{"compound": "Tl5AgBr2Cl4", "space_group": "Amm2, no. 38", "method": "r2SCAN+rVV10", "band centre from the valence band top (filled shells, Br 4p) [eV]": -1.80, "electrons per atom (filled shells, Cl 3p)": 5.5, "band centre from the valence band top (filled shells, Cl 3p) [eV]": -2.62}